DFT results

- Al2B2P3Sb (space group R3m): r2SCAN meta-GGA formation enthalpy -0.24 eV atom⁻¹
- (100)-oriented tetragonal Au₃BaSi surface (space group I4mm), 9.3 Å film: r2SCAN+SOC vacuum work function 3.59 eV
- Cd3Hg2Zn2S7 (space group R3m): DFT (PBEsol) stiffness matrix element C13 46.80 GPa, stiffness matrix element C33 113.2 GPa, stiffness matrix element C44 17.00 GPa, ν_H 0.362
- Ag5Cu2 (space group C2/m), (100) surface, 4.7 Å film: HSE06 hybrid DFT computed VBM–CBM gap 0.00 eV
- orthorhombic GaNiPt₄ (space group Cmmm): OFR2 DOS within ~0.2 eV of E_F 0.743 states/eV per atom, spin polarization around the Fermi energy -24.97 %, largest atomic spin magnetic moment 0.709 μB
- tetragonal Hf₂NiSi₂ (space group P4/mbm), neutral vacant Si site (Va_Si), 30-atom cell: BEEF-vdW DOS within ~0.4 eV of E_F 0.435 states/eV per atom
- (100)-oriented orthorhombic Ca₂Ir₂Ni surface (space group Immm), 8.7 Å film: DFT-LDA (remark: doubtful) DOS within ~0.2 eV of E_F 0.834 states/eV per atom
- monoclinic CdCo₂Li₄MgN₄ (space group Pm): SOGGA (remark: not the ground state) DOS within ~0.4 eV of E_F 0.441 states/eV per atom, spin polarization around the Fermi energy -25.04 %, largest atomic spin magnetic moment 1.860 μB
- tetragonal As₄Co₃La₂Mn (space group P4̄m2), Ge-for-As substitution (Ge_As) (site 2 of 3), 1 in 16: PBEsol+DMFT (remark: not the ground state) largest long-lived d-shell local moment in the paramagnetic state 3.488 μB, maximum instantaneous local moment of a d shell 3.645 μB
- (010)-oriented monoclinic Mn₂Se₄Ti surface (space group Cm), 5.2 Å film: HISS (remark: doubtful: the cells may be in different spin or electronic states, so their differences needn't come from the stated change) computed VBM–CBM gap 0.92 eV
- monoclinic Co₂Fe₆Ni₃Pd (space group P2/m), neutral Ni antisite on the Fe site (Ni_Fe) (next to 3 Co, 4 Fe, 3 Ni and 2 Pd), 24-atom cell: r2SCAN meta-GGA DOS within ~0.4 eV of E_F 0.715 states/eV per atom, spin polarization around the Fermi energy -62.26 %, total spin magnetic moment of the cell 43.04 μB, largest atomic spin magnetic moment 2.952 μB
- hexagonal Ga₃Hf₃Ta₂ (space group P6₃/mcm), Ge-for-Ga substitution (Ge_Ga), 1 in 12: DFT-LDA DOS within ~0.4 eV of E_F 0.534 states/eV per atom
- pyrochlore Ca₂Nb₂O₇, Y-for-Ca substitution (Y_Ca), 1 in 8: DSH (remark: doubtful) total spin magnetic moment of the cell 0.500 μB, largest atomic spin magnetic moment 0.127 μB
- orthorhombic BaSb₂SnZn (space group Cmc2₁): HSE06 hybrid DFT (remark: doubtful: it includes the strain energy of another functional's geometry) formation enthalpy -0.52 eV atom⁻¹
- tetragonal Fe₆PdPt (space group P4/mmm): DFT (PBEsol) DOS within ~0.4 eV of E_F 1.219 states/eV per atom, spin polarization around the Fermi energy -34.35 %, largest atomic spin magnetic moment 2.695 μB
- (110)-oriented tetragonal MoRh₄Zr₅ surface (space group P4/mmm), 4.7 Å film: vdW-DF2 (remark: doubtful: it includes the strain energy of another functional's geometry) surface energy σ 1.44 J m-2